First-principles data

| compound | space group | functional | result |
|---|---|---|---|
| paradamite (Zn2(AsO4)(OH)) | - | r2SCAN meta-GGA | pressure coefficient of the band gap dE_g/dP 0.5 meV/GPa; calculated derivative of the band gap with respect to ln V -0.03 eV; calculated V(∂E_g^dir/∂V) -0.14 eV; modulus of hydrostatic compression 60.5 GPa |
| ZrVAs | I4/mmm, No. 139 | r2SCAN meta-GGA | imaginary dielectric function ε_2 (interband only) at 0.5 eV 46; imaginary dielectric function ε_2 (interband only) at 0.75 eV 29; imaginary dielectric function ε_2 (interband only) at 1 eV 29; imaginary dielectric function ε_2 (interband only) at 1.25 eV 27; imaginary dielectric function ε_2 (interband only) at 1.5 eV 25; imaginary dielectric function ε_2 (interband only) at 2 eV 25 |
| C11H10BrN3O | P-1 | r2SCAN + spin-orbit coupling | r²SCAN bandgap including SOC 3.53 eV |
| Zr3SiC2 | P6_3/mmc, No. 194 | r2SCAN meta-GGA | Zr–C nearest-neighbor distance 2.28 Å; Zr–Si nearest-neighbor distance 2.85 Å |
| PtGeS | P213 | r2SCAN meta-GGA | E_form -0.7 eV atom⁻¹ |
| CoOs(NH3)6(SCN)6 | P-1, No. 2 | r2SCAN+rVV10 | Co 3d PDOS per atom integrated over occupied states 7.4; cobalt 3d band centre (filled states only, valence band top at zero) -2.11 eV; Os 5d PDOS per atom integrated over occupied states 6.7; osmium 5d band centre (filled states only, valence band top at zero) -2.40 eV; C 2p PDOS per atom integrated over occupied states 2.2; carbon 2p band centre (filled states only, valence band top at zero) -4.88 eV |
| Rh2MnGa | Fm-3m | r2SCAN meta-GGA | shear modulus 83.6 GPa; Young's modulus 220 GPa; Poisson's ratio σ 0.32; crystal density 10 g/cc; modulus of hydrostatic compression 199 GPa; A^U 0.83 |
| Ba4AsPBr2 | P2/m, No. 10 | r2SCAN+rVV10 shifted to the HSE06 gap | calculated E_onset − E_g 0.05 eV; direct absorption onset at α = 10 μm⁻¹ 2.49 eV; direct contribution to the absorption coefficient at 589 nm 6.5 per μm; maximum theoretical PV efficiency for a 0.5-micrometer-thick absorber (direct absorption only) 26.1 % |
| CrMn3Pt12 | P4/mmm, No. 123 | r2SCAN meta-GGA | E_form -0.5 eV atom⁻¹ |
| PtSnS4 | P2/m, No. 10 | r2SCAN+rVV10 | single-crystal elastic constant C11 170 GPa; single-crystal elastic constant C12 41.4 GPa; single-crystal elastic constant C13 17.8 GPa; single-crystal elastic constant C22 174 GPa; single-crystal elastic constant C23 19.0 GPa; single-crystal elastic constant C33 27.9 GPa |
| TlCdFeCl5 | C2/c, No. 15 | r2SCAN+U+rVV10 shifted to the HSE06 gap | long-wavelength limit of the optical refractive index n_∞ 1.86; high-frequency relative permittivity 3.47; refractive index at 589 nm 1.91; birefringence in the long-wavelength limit 0.031; birefringence at 589 nm 0.034; Abbe coefficient 28 |
| Ba3AuSn3 | C2/m, No. 12 | r2SCAN meta-GGA | unscreened plasma frequency 1.80 eV; Fermi velocity v_F (rms) 3.37 ×10⁵ m/s; product of electrical resistivity ρ and carrier mean free path λ 55.9 ×10⁻¹⁶ Ω m²; minimum plasma frequency 0.80 eV; max. plasma freq. 2.64 eV; ρλ product along the best axis 29.7 ×10⁻¹⁶ Ω m² |
| Ba2(TeO2)(TeO3) | Pm | r2SCAN meta-GGA | m_e* 1.60 m_e |
| La2MnPd3Sn4 | P-4m2, No. 115 | r2SCAN meta-GGA | worst-axis resistivity scaling figure of merit ρ_0 × λ 141 ×10⁻¹⁶ Ω m² |
| Mg4GeS6 | Cc | r2SCAN + spin-orbit coupling | VB spin splitting 0.00 meV; conduction-band spin splitting 0.00 meV |
| Dy5V2O12 | P-1, No. 2 | r2SCAN+U | VB1–VB2 splitting in the spin channel of the VBM 1.01 eV |